First-principles data

HSE run on diamond cubic Si (space group Fd-3m), interstitial Sc, charge +2, spin 1/2, about C3v symmetry, nucleus: Si with 4 Si at 2.35 to 2.47 Å and 1 Sc at 2.77 Å, 2.77 Å from the atom with the most spin, mean of 3 alike (remark: the isotropic part lacks core polarization) finished: isotropic hyperfine interaction with the ²⁹Si nucleus = 6.77 MHz, anisotropic HF interaction constant b for ²⁹Si (defined by A∥ = a + 2b) = -1.09 MHz